DFT-HSE06 run on LaNb2Si2C (P4/mmm) (remark: doubtful: it includes the strain energy of another functional's geometry) finished: formation energy per atom = -0.71 eV per atom
evGW0@r2SCAN run on Bi6O8S (R-3) finished: calculated E_gap = 2.85 eV
DFT-PBEsol run on Si (C2/m) finished: wavenumber of the lowest-lying optical phonon at the Brillouin zone centre (negative if imaginary) = 67.89 1/cm
MACE-MPA-0 (machine-learned potential) run on MgLa3O (magnesium lanthanum oxide) (Pm-3m) finished: wavenumber of the lowest-lying optical phonon at the Brillouin zone centre (negative if imaginary) = 47.58 1/cm
DFT-r2SCAN run on GeSe2 (Fdd2), [100], [010] shear strain component = +1.8% finished: mean NN distance = 2.368 Å, minimum distance from Ge to its nearest neighbors = 2.361 Å, maximum first-shell bond length around germanium = 2.382 Å
DFT-HSE06 run on Be2NiPdO6 (beryllium nickel palladium oxide) (R3) finished: formation energy per atom = -1.26 eV per atom
DFT-PBEsol run on Zr-Ta-V compound ZrTaV6 (Amm2) finished: D(E) averaged from about 0.2 eV below to about 0.2 eV above E_F = 1.582 states/eV per atom
DFT-HSE06 run on Hf-In-Al compound Hf5In4Al (P4/mmm) finished: D(E) averaged from about 0.2 eV below to about 0.2 eV above E_F = 0.492 states/eV per atom